Simulation summary

Task: estimate the rMS-RPBEl result for ordered AgAlS0.5Te1.5 (No. 5).
Answer: hole effective mass mh* harmonically averaged over directions 0.340 m₀

Task: estimate the r²SCAN+D3(BJ) result for Hf2S8SnTi (No. 12).
Answer: hole effective mass mh* harmonically averaged over directions 0.888 m₀

Task: estimate the DFT-HSE06 result for Ca2Pb2Te3S (I4/mmm).
Answer: hole effective mass mh* harmonically averaged over directions 0.139 m₀

Task: estimate the DFT-r2SCAN result for Al2As5In4P (No. 1).
Answer: hole effective mass mh* harmonically averaged over directions 0.215 m₀ and excess enthalpy over a mechanical mixture of R3 In6PAs5 and R3 Al6PAs5 6.377 meV per atom

Q: What does r²SCAN+D3(BJ) give for S4Se2TiZr2 (No. 8)?
A: The hole effective mass mh* harmonically averaged over directions is 0.303 m₀.

Q: What does rSCAN give for CuAl2AsSe2 (F222)?
A: The hole effective mass mh* harmonically averaged over directions is 0.440 m₀.

Task: estimate the MVS result for Pt2Se6Sn (No. 162).
Answer: hole effective mass mh* harmonically averaged over directions 0.700 m₀

Q: What does mTASK give for ordered ZrSe0.25S1.75 (No. 160)?
A: The hole effective mass mh* harmonically averaged over directions is 0.694 m₀.

Q: What does GLLB-SC give for molybdenum ditelluride (No. 187)?
A: The hole effective mass mh* harmonically averaged over directions is 2.032 m₀.

Task: estimate the DFT-r2SCAN result for half-Heusler HfRhAs (F-43m).
Answer: hole effective mass mh* harmonically averaged over directions 0.249 m₀

Q: What does DFT-r2SCAN give for GeLi2RaSe3Te (No. 8)?
A: The hole effective mass mh* harmonically averaged over directions is 0.791 m₀ and the excess enthalpy over a mechanical mixture of I-42m Li2RaGeSe4 and I-42m Li2RaGeTe4 is 10.54 meV per atom.

Task: estimate the optB88-vdW result for Ga4In2S3Se2Te (No. 8).
Answer: hole effective mass mh* harmonically averaged over directions 0.844 m₀

Task: estimate the DFT-PBEsol result for hafnium germanate (No. 125) (remark: doubtful).
Answer: hole effective mass mh* harmonically averaged over directions 3.186 m₀

Q: What does rSCAN give for a sheet of ZnTe (R-3m) (3 layers)?
A: The hole effective mass mh* harmonically averaged over directions is 0.237 m₀.

Q: What does MVS give for Ba3O4Pb (No. 38)?
A: The hole effective mass mh* harmonically averaged over directions is 0.479 m₀.

Q: What does MS-PBEl give for Al4GaInP2Sb4 (No. 8)?
A: The hole effective mass mh* harmonically averaged over directions is 0.191 m₀ and the excess enthalpy over a mechanical mixture of Imm2 GaAl2PSb2 and Imm2 InAl2PSb2 is 0.779 meV per atom.

Task: estimate the DFT-PBEsol result for ordered Ba0.25Sr0.5Ca0.25Zr0.5Ti0.5O3 (No. 160).
Answer: hole effective mass mh* harmonically averaged over directions 1.349 m₀

Task: estimate the HLE17 result for AgO2Sr (No. 12) (remark: doubtful).
Answer: hole effective mass mh* harmonically averaged over directions 0.846 m₀

Task: estimate the DFT-r2SCAN result for ordered In0.2Al0.8As0.6Sb0.4 (No. 44).
Answer: hole effective mass mh* harmonically averaged over directions 0.217 m₀

Q: What does EV93 give for AsCdInS (No. 160)?
A: The hole effective mass mh* harmonically averaged over directions is 0.157 m₀.

Q: What does SCAN+rVV10 give for O6SnSrTe (No. 149)?
A: The hole effective mass mh* harmonically averaged over directions is 4.300 m₀.

Task: estimate the DFT-PBEsol result for CdZn4S2Te3 (Cm) (remark: doubtful).
Answer: hole effective mass mh* harmonically averaged over directions 0.207 m₀

Task: estimate the WC result for ordered AlP0.2Sb0.8 (No. 44).
Answer: hole effective mass mh* harmonically averaged over directions 0.300 m₀

Q: What does r²SCAN+rVV10 give for a sheet of PtTeCl2 (P-1) (2 layers) (remark: doubtful)?
A: The hole effective mass mh* harmonically averaged over directions is 2.129 m₀.

Task: estimate the r²SCAN+D3(BJ) result for InAlTeS2 (Cm).
Answer: hole effective mass mh* harmonically averaged over directions 0.521 m₀, Hill-averaged shear modulus GH 17.47 GPa, polycrystalline Young's modulus (Hill) 44.67 GPa, excess enthalpy over a mechanical mixture of Cmc21 InAlS3 and Cmc21 InAlTe3 56.19 meV per atom and νH 0.278

Task: estimate the rev-vdW-DF2 result for C2CsPtRb (No. 156) (remark: doubtful).
Answer: hole effective mass mh* harmonically averaged over directions 0.375 m₀

Task: estimate the BEEF-vdW result for ordered LiMg0.25Zn0.25Cd0.5As (No. 121).
Answer: hole effective mass mh* harmonically averaged over directions 0.117 m₀ and ω_max(Γ) of the simulation cell 385.5 cm-1

Task: estimate the DFT-r2SCAN result for BaH3N3Sr5 (No. 157) (remark: doubtful).
Answer: hole effective mass mh* harmonically averaged over directions 2.962 m₀

Task: estimate the DFT-HSE06 result for HfO4Sn (No. 30) (remark: doubtful).
Answer: hole effective mass mh* harmonically averaged over directions 2.189 m₀

Q: What does DFT-PBEsol give for Ag2MgSiTe4 (No. 121)?
A: The hole effective mass mh* harmonically averaged over directions is 0.195 m₀, the Hill-averaged shear modulus GH is 14.04 GPa, the polycrystalline Young's modulus (Hill) is 38.26 GPa, the elastic constant C11 is 59.17 GPa, the elastic constant C12 is 41.80 GPa and the elastic constant C13 is 40.29 GPa.

Task: estimate the DFT (LDA) result for ordered BaS0.25Se0.75 (No. 166).
Answer: hole effective mass mh* harmonically averaged over directions 0.461 m₀

Task: estimate the PBEsol+D3 result for Li4PbS4Se2Sn (No. 8).
Answer: hole effective mass mh* harmonically averaged over directions 0.659 m₀